According to BLYP, Ni5CuSb2 in R-3m, #166 (remark: doubtful: it includes the strain energy of another functional's geometry) has a ΔHf of 0.1 eV/atom. According to MACE-MPA-0 (machine-learned potential), ordered Co3Al0.5Ga0.5 in P4/nmm, #129 (2 + 2 superlattice) has a ΔHf of -0.2 eV/atom. At the vdW-DF-cx level, SrCaNb2O6 in P4/mmm (2 + 2 superlattice) (remark: doubtful: it includes the strain energy of another functional's geometry) shows a ΔHf of -3.1 eV/atom. According to PBEsol+SOC, Ta6WIr5 in Cmmm (remark: doubtful: it includes the strain energy of another functional's geometry) has a ΔHf of -0.4 eV/atom. At the r²SCAN level, Ta5Ru in C2/m, #12 shows a ΔHf of -0.2 eV/atom. According to rev-vdW-DF2, TiSnSe2S2 in P2/m, #10 (2 + 2 superlattice) has a ΔHf of -0.8 eV/atom. According to PBEsol, silver indium ditelluride in Pmn2_1, #31 has a ΔHf of -0.2 eV/atom. When AgInTe2 (I-42d) is measured, the formation enthalpy is -123 kJ/mol. At the HSE06 level, La2Ni2SnSiN2 in P2_1/m, #11 (2 + 2 superlattice) shows a ΔHf of -0.9 eV/atom.